r2SCAN-D4//ωB97X-D3(BJ) gives the gas-phase dissociation GeMe3(acac) → GeMe3 + acac (acac: acetylacetonato) (remark: not checked against measurements) a dissociation energy at 0 K of 3.17 eV.
r2SCAN-D4//ωB97X-D3(BJ) gives the gas-phase dissociation Zr(OMe)4(CO) → Zr(OMe)4 + CO (remark: not checked against measurements) a dissociation energy at 0 K of 0.12 eV.
ωB97M-V//ωB97X-D3(BJ) gives the gas-phase dissociation TiMeF → TiF + CH3 (remark: not checked against measurements) a dissociation energy at 0 K of 2.76 eV.
r2SCAN-D4//ωB97X-D3(BJ) gives vapor-phase SnCl2(C2H4) splitting into neutral SnCl2 and C2H4 fragments (remark: not checked against measurements) a dissociation energy at 0 K of 0.36 eV.
ωB97M-V//ωB97X-D3(BJ) gives vapor-phase MgI(OH) splitting into neutral MgI and OH fragments (remark: not checked against measurements) a dissociation energy at 0 K of 4.63 eV.
CCSD(T)//ωB97X-D3(BJ) gives the Ru(CO) + Cl channel of gas-phase RuCl(CO) dissociation (remark: not checked against measurements; a ground state's spin is unsure) a dissociation energy at 0 K of 3.63 eV.
B2GP-PLYP-D3(BJ)//ωB97X-D3(BJ) predicts that the AlF2(CO) + F channel of gas-phase AlF3(CO) dissociation (remark: not checked against measurements) has a dissociation energy at 0 K of 6.87 eV.
B2GP-PLYP-D3(BJ)//ωB97X-D3(BJ) gives the gas-phase dissociation GaMe2(OH) → GaMe(OH) + CH3 (remark: not checked against measurements) a dissociation energy at 0 K of 3.13 eV.
PBE0-D3(BJ)//ωB97X-D3(BJ) gives the gas-phase dissociation SnH3(SiMe3) → SnH2(SiMe3) + H (remark: not checked against measurements) a dissociation energy at 0 K of 3.00 eV.
ωB97M-V//ωB97X-D3(BJ) predicts that the gas-phase dissociation MoO2MeCl → Mo(O)MeCl + O (remark: not checked against measurements; unsure, as CCSD(T) disagrees) has a dissociation energy at 0 K of 6.16 eV.
ωB97M-V//ωB97X-D3(BJ) predicts that the scission of a free B2Cl4 molecule yielding two separate BCl2 fragments (parent molecule: diboron tetrachloride) (remark: not checked against measurements) has a dissociation energy at 0 K of 4.42 eV.
r2SCAN-D4//ωB97X-D3(BJ) predicts that the gas-phase dissociation Sn(O)Me → SnO + CH3 (remark: not checked against measurements) has a dissociation energy at 0 K of 0.62 eV.